Simulation summary

Within DFT-LDA, the perovskite compound NaTaO₃ ((111) film, +2% epitaxial strain, P21/c structure, pseudocubic cell with a ≤ b ≤ c) (remark: the same calculation in PBEsol on the r2SCAN+rVV10 structure missed its lab check) is found to have a high-frequency dielectric constant along a of 5.34, a bb component of the electronic dielectric tensor of 5.34 and an ε_∞ (E ∥ c) of 5.35.
Within DFT-LDA, the RP-type layered perovskite Sr₅Sn₄O₁₃ (cell and ions fully relaxed at 0 GPa, Cmc2₁, Ruddlesden-Popper prototype axes ordered a ≤ b) (remark: the same calculation in PBEsol on the r2SCAN+rVV10 structure missed its lab check) is found to have a high-frequency dielectric constant along a of 4.24, a bb component of the electronic dielectric tensor of 4.24 and an ε_∞ (E ∥ c) of 4.21.